First-principles data

Within HISS, a (11$\bar{2}$0) slab of InAlSbAs (P3m1) (17.3 Å film) is found to have a CBM depth below vacuum of 4.00 eV.

A (100) slab of BiInSe$_3$ (Pnma) (9.8 Å film) was studied in hybrid DFT (HSE06), where its CBM depth below vacuum equals 5.07 eV.

A (010) slab of CsGaCl$_3$ (P$\bar{1}$) (13.3 Å film) was studied in DFT (r2SCAN), where its CBM depth below vacuum equals 1.74 eV.

A nanosheet of Zr$_6$PS$_9$Te$_2$ (close pair) was studied in DFT-PBEsol (remark: doubtful), where its CBM depth below vacuum equals 5.05 eV.

Within HISS, a (100) slab of NiSeO$_3$ (Pnma) (5.8 Å film) (remark: not the ground state) is found to have a CBM depth below vacuum of 3.80 eV.

A nanosheet of ZrS$_2$I$_2$ (P$\bar{1}$) (3 layers) was studied in HISS, where its CBM depth below vacuum equals 4.34 eV.

A (010) slab of BaHOCl (Pnma) (7.1 Å film) was studied in DFT (r2SCAN), where its CBM depth below vacuum equals 0.72 eV.

A (010) slab of In$_3$GaN$_2$As$_2$ (Cm) (3.8 Å film) was studied in DFT-PBEsol, where its CBM depth below vacuum equals 3.69 eV.